Computed values

formula, symmetry, case, functional, remark, result
Sc3Zn8Al, R3m, "Sn substituting for Al, 1 in 4", r²SCAN, -, DOS near EF (about ±0.4 eV) 0.631 states/eV per atom
1T-SnSe2, P-3m1, "Ti substituting for Sn, 1 in 9", PET-OMat-S (machine-learned potential), doubtful: it includes the strain energy of another functional's geometry, ΔE_sub -1.81 eV
PdCrAs, P-62m, "(10-10) slab, 16.8-Å-thick slab", PBEsol, -, magnetization M 1.00 Bohr magnetons per atom
D022 Al3Ta, -, "Ir(Ta), 1/9 substitution", r²SCAN, -, lattice parameter a 3.846 Å; cell length c 8.408 Å; ⟨d⟩ from the doped site to its 12 NNs 2.776 Å; ΔV_atom/V_atom -0.603 %
Ru2SrSiP, I4mm, "neutral v(Sr), supercell of 25 atoms", r²SCAN, -, average outward relaxation of the first-neighbor shell around the defect -0.010 Å; displacement d_max of the most displaced host atom 0.037 Å
TaSi4C5, P3m1, "Sb(Ta), 1/4 substitution", PET-OMat-S (machine-learned potential), -, ΔE_sub 3.14 eV
IrTaHf2, P4/mmm, "neutral v(Ir), supercell of 32 atoms", HSE03, -, DOS near EF (about ±0.4 eV) 0.742 states/eV per atom
phi-Al10Mn3, -, "Ag(Mn), 1/6 substitution", PBEsol, -, ΔE_sub 1.36 eV
Ti5Se4, I4/m, "Nb(Ti) (7-fold site), 1/15 substitution", r²SCAN, -, ΔE_sub 0.58 eV
In2Au5Sb2, P-3m1, "(11-20) slab, 8.2-Å-thick slab", HSE06, -, calculated bandgap 0.00 eV
AlTi4SiC2, P-6m2, "Hf(Ti) (site 1 of 2), 1/16 substitution", r2SCAN+D3(BJ), -, DOS near EF (about ±0.4 eV) 0.373 states/eV per atom
IrCo2Al4, Cmmm, -, HSE06, -, elastic Debye temperature θD 505.2 K